Simulation summary

DFT (r2SCAN) predicts that an ordered substitutional alloy with P occupying 1/8 of the As sites in GaAs in F-43m, #216 (neutral Ga8As7P cell of symmetry F-43m, in tension along [111], other stresses relaxed) has a separation of the gallium–phosphorus neighbours most extended by the load at 0% applied tensile strain of 2.397 Å, a separation of the gallium–phosphorus neighbours most extended by the load at 1% applied tensile strain of 2.413 Å, a separation of the gallium–phosphorus neighbours most extended by the load at 2.5% applied tensile strain of 2.438 Å, a separation of the gallium–phosphorus neighbours most extended by the load at 5% applied tensile strain of 2.486 Å, a separation of the gallium–phosphorus neighbours most extended by the load at 7.5% applied tensile strain of 2.543 Å and a separation of the gallium–phosphorus neighbours most extended by the load at 10% applied tensile strain of 2.609 Å.
DFT (r2SCAN) gives GaP in F-43m, #216 (in tension along [100], other stresses relaxed) a separation of the gallium–phosphorus neighbours most extended by the load at 0% applied tensile strain of 2.361 Å, a separation of the gallium–phosphorus neighbours most extended by the load at 1% applied tensile strain of 2.364 Å, a separation of the gallium–phosphorus neighbours most extended by the load at 2.5% applied tensile strain of 2.370 Å, a separation of the gallium–phosphorus neighbours most extended by the load at 5% applied tensile strain of 2.380 Å, a separation of the gallium–phosphorus neighbours most extended by the load at 7.5% applied tensile strain of 2.392 Å and a separation of the gallium–phosphorus neighbours most extended by the load at 10% applied tensile strain of 2.406 Å.